Calculated properties

Task: estimate the GW (G0W0@LDA) result for Cd2ZnS2Se (P3m1) (at 4.5 GPa).
Answer: calculated band gap 1.21 eV

Q: What does HSE06+D3 give for C10H6S2 (P-1)?
A: The calculated band gap is 3.29 eV.